Simulation summary

1. benzotriazole adsorbed on amorphous Al2O3 with 7.2 OH per nm², molecularly adsorbed at 0.90 per nm²: r2SCAN+rVV10 (remark: one small patch, and a learned potential made the glass; the surface is metastable, as it has a lower form) shortest N-Al bond length between adsorbate and surface 2.11 angstrom, shortest N-H···O hydrogen bond length, from adsorbate H to acceptor O 1.54 angstrom, largest change in N–H bond distance upon adsorption 0.079 angstrom, largest N-N bond length change upon adsorption -0.042 angstrom
2. CH₃NH adsorbed on CoAl(110) exposing both Al and Co atoms: rev-vdW-DF2 minimum adsorbate–surface N–Al distance 1.94 angstrom, minimum adsorbate–surface N–Co distance 2.02 angstrom, maximum C-H bond length within the adsorbate 1.11 angstrom, intra-adsorbate C–N bond length 1.48 angstrom, intra-adsorbate N–H bond length 1.03 angstrom
3. MeNH2 adsorbed on bare NiAl(110), molecularly adsorbed at 1.08 per nm²: rev-vdW-DF2 shortest N-Al bond length between adsorbate and surface 2.09 angstrom